Q: What does DFT-r2SCAN give for RbCeHgO3 [Pmmn]?
A: The formation energy from the elements is -2.28 eV per atom.

Q: What does DFT-r2SCAN give for Cu8ZnBe3O16 [P-4m2]?
A: The formation energy from the elements is -1.11 eV per atom.